Compound; Case; Method; Remark; Result
methylated amorphous SiO2 (a model of SiOCH), with 2.8 Si-CH3 and 1.4 OH per nm²; "reaction O-H* + Ru(PhEt)(Et-chd) → O-Ru(PhEt)(Et-chd·H)* (Ru(PhEt)(Et-chd) = (1-ethyl-1,4-cyclohexadiene)(ethylbenzene)ruthenium) at a full inhibitor layer of acetic acid (bound by AcOH + OH* → C2H3O2* + H2O; 0.7 per nm²), 1.45 nm² cell, gas at 10 Pa"; transition-state theory on optB88-vdW//r2SCAN+rVV10; "not checked against measurements; crowded by its periodic images; one patch of a glass that a learned potential made; the product can fall back, so it assumes a further step that takes 1 s; the slab may have a lower form; with estimated vibrations"; "log10 of the net rate per site in s⁻¹ at 150 °C, ignoring competing reactions -15.3; log10 of the net rate per site in s⁻¹ at 250 °C, ignoring competing reactions -15.5; log10 of the net rate per site in s⁻¹ at 350 °C, ignoring competing reactions -15.6"
Bi adsorbed on free-standing monolayer 1T-SnSe₂; -; dielectric-dependent range-separated hybrid r2SCAN; "depends on the cell's size; such values missed their lab check"; "acceptor ionization energy (0/-1) 2.52 eV; acceptor level (0/-1) below E_c -0.16 eV; ε(0/-1) vs. vacuum -4.52 eV"
polar orthorhombic (Pca21) ZrO2 with Cd on 6.25% of the cation sites and compensating vacancies on 3.12% of the O sites; stress-free, one quasi-random Zr30Cd2O62 cell; HSE; not checked against measurements; "Hill-averaged bulk modulus 198 GPa; shear modulus G (VRH) 94 GPa"
Rb–Rh pair (neutral atoms, isolated); most stable electronic state found, E = 0 for the dissociated atoms; scalar-relativistic PBE0; not checked against measurements; "pair potential V(r) at r = 0.7 Å 815.4 eV; pair potential V(r) at r = 0.8 Å 502.0 eV; pair potential V(r) at r = 0.9 Å 306.8 eV; pair potential V(r) at r = 1 Å 187.2 eV; pair potential V(r) at r = 1.1 Å 115.5 eV; pair potential V(r) at r = 1.2 Å 71.95 eV"
chlorine interstitial (Cl_i) in amorphous InGaZnO₄; E_F at the CBM, referenced to ½Cl₂; DD-PBE0; "a learned potential made the glass; not checked against measurements"; standard deviation of the formation energy over sites, charge state -1 0.48 eV
CH₃CH(CH₃)NH₂ on Al-terminated θ-CuAl₂(001); -; detailed balance with unit sticking on optB88-vdW//rev-vdW-DF2; the same calculation in rev-vdW-DF2 missed its lab check on binding energies; "common logarithm of the desorption rate coefficient k_des in s⁻¹ at 200 °C 4.8; common logarithm of the desorption rate coefficient k_des in s⁻¹ at 300 °C 6.9; common logarithm of the desorption rate coefficient k_des in s⁻¹ at 400 °C 8.3"
Ta(NtBu)(NEt2)3 adsorbed on TiN(111), with a full layer of O in the places of the next N, and H on one O in three; coverage 0.62 per nm², reacted: TaC16H40N4 (with H from the surface, unbound); vdW-DF2; "not checked against measurements; an idealized termination; other products may be lower"; reactive adsorption energy E_ads vs. gas-phase adsorbate (more negative = stronger binding) -1.68 eV
Ni(Me-amd)2 adsorbed on Si-terminated NiSi2(111); Me-amd: N,N'-dimethylacetamidinate; RPBE//rev-vdW-DF2; the same calculation in rev-vdW-DF2 missed its lab check on binding energies; "Gibbs free energy change on adsorption (harmonic) at 200 °C and 10 Pa -0.12 eV; Gibbs free energy change on adsorption (harmonic) at 300 °C and 10 Pa 0.23 eV; Gibbs free energy change on adsorption (harmonic) at 400 °C and 10 Pa 0.58 eV"